When a W atom (bonded to 1 O at 2.23 Å, 8 W at 2.67 to 3.27 Å and 2 Al at 3.00 to 3.13 Å; in the electrode's outer plane) in a stack of amorphous Al2O3 MIM capacitor with W(110) electrodes is calculated with LAK ΔSCF on r2SCAN geometries (remark: atoms' shifts narrowly missed their lab check; one small model of the interface; the stack has a lower, rebuilt form), the core-level W 4f7/2 binding energy (from the Fermi level, calibrated to one measured line) is 31.28 eV and the core-level W 4f binding-energy shift (relative to the mean line inside the electrode) is 0.10 eV. We ran PBEsol ΔSCF on r2SCAN+rVV10 geometries on a surface W atom (bonded to 10 W, and to Cl and Zr of the adsorbate; 0.1 Å above the adsorbate-free surface's top heavy atom; one of 4 alike) beside intact adsorbed ZrCl4 on pristine W(110) (coverage = 0.88/nm2) (remark: its lab check passed, but had no case like this; partly dissociated, with a bond stretched by over 18%) and found that its core-level W 4f7/2 binding energy (from the Fermi level, calibrated to one measured line) is 31.27 eV and its core-level W 4f7/2 binding-energy shift (relative to the substrate's own line) is -0.12 eV.